Crystal & Space group & Functional & Result \\
\hline
CaNiP4O12 & C2/c & r2SCAN+U & rms displacement along one axis at 0 K (Ca) 0.048 Å; rms displacement along one axis at 0 K (Ni) 0.041 Å; rms displacement along one axis at 0 K (P) 0.042 Å; rms displacement along one axis at 0 K (O) 0.061 Å \\
Co1 Cr1 Cu2 O4 & P-3m1 & r2SCAN+U & rms displacement along one axis at 0 K (Cu) 0.046 Å; rms displacement along one axis at 0 K (Co) 0.032 Å; rms displacement along one axis at 0 K (Cr) 0.035 Å; rms displacement along one axis at 0 K (O) 0.048 Å \\
Ca3 O6 Rh1 Sc1 & R-3c & r2SCAN & rms displacement along one axis at 0 K (Ca) 0.047 Å; rms displacement along one axis at 0 K (Sc) 0.039 Å; rms displacement along one axis at 0 K (Rh) 0.029 Å; rms displacement along one axis at 0 K (O) 0.057 Å \\
Co1 Mg14 Mn1 O16 & P4/mmm & r2SCAN+U & rms displacement along one axis at 0 K (Mg) 0.047 Å; rms displacement along one axis at 0 K (Co) 0.038 Å; rms displacement along one axis at 0 K (Mn) 0.039 Å; rms displacement along one axis at 0 K (O) 0.051 Å \\
F3 Rh1 & R-3c & r2SCAN & rms displacement along one axis at 0 K (Rh) 0.031 Å; rms displacement along one axis at 0 K (F) 0.057 Å \\
β-SrNH & - & r2SCAN & rms displacement along one axis at 0 K (Sr) 0.043 Å; rms displacement along one axis at 0 K (N) 0.071 Å; rms displacement along one axis at 0 K (H) 0.151 Å \\
Cr1 Nb1 S5 & P21/m & r2SCAN+rVV10 & rms displacement along one axis at 0 K (Cr) 0.045 Å; rms displacement along one axis at 0 K (Nb) 0.034 Å; rms displacement along one axis at 0 K (S) 0.049 Å \\
C2H10N2O12S4Zn3 & C2/c & r2SCAN+rVV10 & rms displacement along one axis at 0 K (N) 0.070 Å; rms displacement along one axis at 0 K (H) 0.138 Å; rms displacement along one axis at 0 K (Zn) 0.050 Å; rms displacement along one axis at 0 K (C) 0.068 Å; rms displacement along one axis at 0 K (S) 0.051 Å; rms displacement along one axis at 0 K (O) 0.069 Å \\
C1 Nb10 Si6 & P-31m & r2SCAN & rms displacement along one axis at 0 K (Nb) 0.032 Å; rms displacement along one axis at 0 K (Si) 0.046 Å; rms displacement along one axis at 0 K (C) 0.053 Å \\
As1 Ba4 Bi1 O1 & I4mm & r2SCAN+rVV10 & rms displacement along one axis at 0 K (Ba) 0.045 Å; rms displacement along one axis at 0 K (Bi) 0.038 Å; rms displacement along one axis at 0 K (As) 0.050 Å; rms displacement along one axis at 0 K (O) 0.065 Å \\
Ca1 O8 Ti4 & P-1 & r2SCAN+U & rms displacement along one axis at 0 K (Ca) 0.051 Å; rms displacement along one axis at 0 K (Ti) 0.041 Å; rms displacement along one axis at 0 K (O) 0.054 Å \\
CuZnSnO4 & Imma & r2SCAN & rms displacement along one axis at 0 K (Cu) 0.040 Å; rms displacement along one axis at 0 K (Zn) 0.041 Å; rms displacement along one axis at 0 K (Sn) 0.031 Å; rms displacement along one axis at 0 K (O) 0.053 Å \\